compound  space group  system  theory  remark  net spin magnetization integrated over the cell [Bohr magnetons]  largest atomic spin magnetic moment [Bohr magnetons]
rhombohedral Al4PAsSb2  R3m, no. 160  neutral Sb-site vacancy (site 1 of 2), 32-atom cell  PBEsol  doubtful: the moment doesn't fit the electron count, so bands are partly filled on this k-mesh  0.557  0.033
KMo2O2Cl7  C2/c  S substituting for Cl (site 4 of 4), 1 in 14  WC  -  3  0.797